## Sr2PtZn3Ga4 (P-4m2), neutral gallium-site vacancy (V_Ga) (site 1 of 3), 30 atoms per supercell, pure elements as reference
DFT (r2SCAN) results
formation energy: 0.99 eV

## Ag2CdSiS2Se2 (Fmm2)
hybrid DFT (HSE06) results
cell length a: 7.965 angstrom
unit-cell edge length b: 8.168 angstrom
unit-cell parameter c: 11.88 angstrom
crystal density: 4.970 g/cm^3
⟨d_NN⟩: 2.337 angstrom
average bond length from Si to its 4 closest atoms: 2.210 angstrom

## Ca2Rh2Sb (C2/c), (100) surface, 4.8 Å film
DFT-PBEsol results
electronic density of states near the Fermi level (within about 0.2 eV): 0.650 states/eV per atom

## Hf6PdAs2 (P31m), Ta substituting for Hf (4-fold site), 1 in 18
r2SCAN+SOC results
remark: doubtful: it includes the strain energy of another functional's geometry
ΔE_sub: 0.53 eV

## β-Ga2O3 (C2/m), Rh substituting for Ga (6-fold site), 1 in 12
DFT-PBEsol results
ΔE_sub: 3.11 eV

## Sr6InAl (100) (I4/mmm), 5.7 Å thin film
DFT (LDA) results
remark: doubtful: it includes the strain energy of another functional's geometry
surface energy σ: 0.63 J/m2

## CdHgSSe (P3m1), substitutional iodine impurity at the sulfur site (I_S) (next to 4 Cd), 1 out of 9
DFT (r2SCAN) results
cell length a: 4.319 angstrom
unit-cell parameter c: 21.04 angstrom
mean distance between the dopant and its 4 nearest neighbours: 3.063 angstrom
change in average atomic volume: 3.232 %

## Pd2Au3In (Fddd), neutral indium-site vacancy (V_In), 36 atoms per supercell, pure elements as reference
DFT-PBEsol results
formation energy: 2.31 eV

## ScZr4N4 (I4/m), substitutional indium impurity at the scandium site (In_Sc), 1 out of 4
SevenNet-0 (machine-learned potential) results
ΔE_sub: 3.15 eV

## HfPd2Cu, (100) film, about 8 Å thick ({110} on the underlying tetragonal axes)
DFT-PBEsol results
cell length a: 3.932 angstrom
unit-cell edge length b: 7.753 angstrom
⟨d_NN⟩: 2.711 angstrom
geometric thickness (center to center of the outermost atoms): 5.901 angstrom

## BaMnPtO6 (P312)
LDA+U results
magnetization M: 0.12 Bohr magnetons per atom

## BaCaPb (101) (P4/nmm), 4.4 Å thin film
DFT-PBEsol results
EA: 2.31 eV

## Zr2PdS4 (I4_1/amd), substitutional boron impurity at the sulfur site (B_S), 1 out of 16
DFT-PBEsol results
remark: doubtful: the moment doesn't fit the electron count, so bands are partly filled on this k-mesh
calculated occupied-unoccupied gap: 0.000 eV

## CdZn2Se3 (010) (Cc), 6.1 Å thin film
GW (G0W0 from r2SCAN) results
calculated E_g (direct): 3.574 eV

## Ba2HgSb2 (Cmc21), (100) surface, 7.3 Å film
hybrid DFT (HSE06) results
IP: 3.97 eV

## Ca3Ru4Ge4 (I-43m), neutral Ru vacancy, 44-atom cell, from the pure elements
N12 results
remark: doubtful: it includes the strain energy of another functional's geometry
formation energy: 1.22 eV

## Zr3Re8Al (P3m1)
LAK results
electronic density of states near the Fermi level (within about 0.4 eV): 0.658 states/eV per atom

## AgTaO3 (P4/mbm), (100) surface, 11.0 Å film
DFT (LDA) results
remark: doubtful: it includes the strain energy of another functional's geometry
surface energy σ: 1.24 J/m2

## CaPtAl (010) (Pbcm), 3.8 Å thin film
DFT (r2SCAN) results
remark: doubtful
vacuum work function: 3.29 eV

## Cs2RbMnO4 (100) (Imm2), 15.7 Å thin film
hybrid DFT (HSE06) results
surface energy σ: 0.30 J/m2

## CaF2 (Pnma), Gd substituting for Ca, 1 in 8
hybrid DFT (HSE06) results
remark: doubtful
calculated width of the largest electronic gap close to E_F: 6.410 eV
measured: undoped CaF2 (fluorite, Fm-3m): band gap = 12.11 eV (298 K)

## orthorhombic LuFeO3 (Pnma), (100) surface, 5.5 Å film
DFT (r2SCAN) results
EA: 4.16 eV

## Mg3ZnAl3Ge2 (P-62m), (10-10) surface, 5.8 Å film
DFT (r2SCAN) results
⟨d_NN⟩: 2.656 angstrom
film thickness measured between the outermost atomic centers: 4.523 angstrom
smallest interatomic separation: 2.594 angstrom

## Ta13Cr3 (Amm2), neutral chromium-site vacancy (V_Cr) (14-fold site), 32-site supercell, μ_Ta at the Ta-rich limit
hybrid DFT (HSE06) results
remark: doubtful: it includes the strain energy of another functional's geometry
formation energy: 3.14 eV